At the DFT (r2SCAN) level, interstitial B at the Σ9 (221)[1-10] symmetric tilt grain boundary in fluorite CoSi2 (2.36 solute atoms per nm²) (remark: the solute changed the boundary's structure) shows a d_min(B-Co) of 1.86 angstrom, a d_min(B-Si) of 2.13 angstrom, a Bader charge of the B solute of -0.50 e and a dilation normal to the GB plane relative to the clean GB of 0.12 angstrom.